DFT results

Within GGA-PBEsol, Sm-substituted Pbca Hf$_{0.5}$Zr$_{0.5}$O$_{2}$ (antipolar orthorhombic), Sm/(all cations) = 12.5%, compensating O vacancy site fraction = 3.12% (relaxed lattice parameters and positions (zero stress), one Hf$_{14}$Zr$_{14}$Sm$_{4}$O$_{62}$ SQS, no configurational averaging) (remark: not checked against measurements; the polar phase is strongly distorted) is found to have an energy relative to the polar o-phase (Pca2_1) of -0.3 meV per formula unit.
the tetragonal (P42/nmc) phase of Hf$_{0.5}$Zr$_{0.5}$O$_{2}$ doped with Gd on 18.8% of cation sites, with 4.69% of the O sites vacant for charge compensation (relaxed lattice parameters and positions (zero stress), one Hf$_{13}$Zr$_{13}$Gd$_{6}$O$_{61}$ SQS, no configurational averaging) was studied in GGA-PBEsol (remark: the same calculation in r2SCAN+rVV10 missed its lab check; the polar phase is strongly distorted; a more distorted form of the stress-free polar phase is lower; the tetragonal cell is distorted, and is tetragonal only on average; nearer to cubic than to tetragonal), where its energy relative to the polar o-phase (Pca2_1) equals -76.1 meV per formula unit.